Simulation summary

KCu2NbSe4 (Pm), Cd substituting for Cu (site 2 of 2), 1 in 8 / HSE06 hybrid DFT / substitution energy E_sub: 1.1 eV
bismuth selenide bromide (BiSeBr) (P3m1, #156), sheet, 1 layer / rVV10 (remark: doubtful) / CBM depth below vacuum: 4.8 eV